DFT results

| Crystal | Symmetry | Case | Method | Remark | Result |
|---|---|---|---|---|---|
| Mg2NiAg | Fm-3m | neutral Ni vacancy, 32-atom cell | r²SCAN | - | density of states within about 0.4 eV of the Fermi energy 0.404 states/eV per atom |
| Sr2IrCdIn | Cm, no. 8 | - | HSE06 | - | density of states within about 0.4 eV of the Fermi energy 0.516 states/eV per atom; ΔH_mix relative to Sr2IrCd2 (C2/m) and Sr2IrIn2 (C2/m) 5.784 meV atom⁻¹ |
| ordered WS1.5Se0.5 | P2/m, no. 10 | - | r2SCAN+D3(BJ) | - | shear modulus (VRH average) 42.91 GPa; polycrystalline Young's modulus (Hill) 104.0 GPa; Poisson's ratio (Voigt–Reuss–Hill average) 0.212 |
| (100)-oriented CaCu2Zn2 surface | I4/mmm, no. 139 | 6.2 Å film | BLYP | doubtful: it includes the strain energy of another functional's geometry | specific surface energy 0.96 J/m^2 |